DFT results

## isolated W atom on substrate-free 1H-WSe2 single layer with a same-side Se vacancy pair on nearest-neighbour sites of the upper face
r2SCAN+rVV10 results
remark: this method missed its lab check
binding energy at the global-minimum site with respect to the free atom, positive if bound: 5.68 eV
penetration transition-state energy vs. free atom: -3.99 eV
E_f at the lowest-energy site (μ_W = bulk W): 2.68 eV
energy at the through-sheet saddle point with respect to bulk tungsten: 4.37 eV
energy relative to an adatom on the pristine sheet at its deepest site: -4.50 eV
energy at the through-sheet saddle point with respect to an adatom on the defect-free sheet: -2.81 eV

## 1T-HfS2 monolayer, free-standing, with adjacent upper-face and lower-face S vacancies at minimum separation and one W atom
rev-vdW-DF2 on r2SCAN+rVV10 geometries results
remark: the same calculation in r2SCAN+rVV10 missed its lab check
binding energy at the global-minimum site with respect to the free atom, positive if bound: 5.71 eV
penetration transition-state energy vs. free atom: -4.32 eV
energy relative to an adatom on the pristine sheet at its deepest site: -0.54 eV
energy at the through-sheet saddle point with respect to an adatom on the defect-free sheet: 0.85 eV